Simulation summary

Crystal	Space group	Case	Functional	Remark	Result
Mg2Zn4Se5Te	Cm	-	MACE-MPA-0 (machine-learned potential)	-	formation energy -0.83 eV/atom
In2Al4AsSb5	P1	Mg substituting for In (next to 1 As and 3 Sb), 1 in 4	r2SCAN	-	a-axis lattice constant 4.281 angstrom; cell length b 7.289 angstrom; c-axis lattice parameter 11.66 angstrom; average distance from the dopant site to its 4 nearest neighbors 2.755 angstrom; per-atom volume change ΔV/V_0 -0.736 %
Rh₂W	I4₁/amd	(101) surface, t_film = 7.6 Å	PBEsol	-	near-Fermi-level density of states (DOS, window half-width ≈ 0.2 eV) 0.987 states/eV per atom
NiTiBaP₂	I4̄m2	Al_Ni defect, 1-in-5 replacement	r2SCAN	-	a-axis lattice constant 3.942 angstrom; c-axis lattice parameter 13.18 angstrom; average distance from the dopant site to its 4 nearest neighbors 2.478 angstrom; per-atom volume change ΔV/V_0 1.371 %
Bi₂La₇SbN₂	I4/mmm	neutral Oᵢ defect, 24-atom supercell, elemental reference states	r2SCAN+D4	-	formation energy -4.39 eV
Ga₂Cu₄AgLiS₈	Amm2	-	PET-OMat-S (machine-learned potential)	-	transverse wave speed c_T in a polycrystalline solid 1.934 km/s; Debye temperature Θ_D from the average sound velocity 242.6 K
Mg2ScSn3	Cmmm	(010) surface, 21.4 Å film	HSE06	doubtful: it includes the strain energy of another functional's geometry	surface energy per unit area 0.47 J m⁻²
Mg₆Si₂N	Fm3̄m	(111) surface, t_film = 9.8 Å	HSE06	-	calculated E_g^dir 0.790 eV
Mg₂CaAsSb	P3m1	neutral Ca_Mg defect (4-fold site), periodic cell with 45 atoms	r2SCAN	-	mean radial displacement of the defect's first coordination shell (positive outward) 0.128 angstrom; maximum atomic displacement in the host lattice 0.142 angstrom
InCsBr₃	R3̄	neutral V_Cs defect, periodic cell with 30 atoms	MVS	-	calculated largest E_g near the Fermi energy 0.616 eV; calculated HOMO-LUMO gap 0.000 eV
Ag₃BrI₂	Imm2	(010) surface, t_film = 6.7 Å	HSE06	doubtful	calculated E_g^dir 3.108 eV
Au2Zn3	Fdd2	(100) surface, 4.6 Å film	HSE06	-	calculated band gap E_g 0.00 eV
Al₃MnBa	Pm3̄m	-	r2SCAN+rVV10	-	near-Fermi-level density of states (DOS, window half-width ≈ 0.4 eV) 0.364 states/eV per atom
NbCuK₂Se₄	Fddd	-	LDA	-	calculated band gap E_g 1.70 eV
MoV₂O₆	P4₂/mnm	(001) surface, t_film = 12.3 Å	HSEsol	-	near-Fermi-level density of states (DOS, window half-width ≈ 0.2 eV) 0.099 states/eV per atom; DOS spin polarization near E_F 98.23 %; max. atomic spin moment m_s 1.513 Bohr magnetons
Al₃Ca₂Se₆	C2/m	-	SG4	-	near-Fermi-level density of states (DOS, window half-width ≈ 0.4 eV) 0.345 states/eV per atom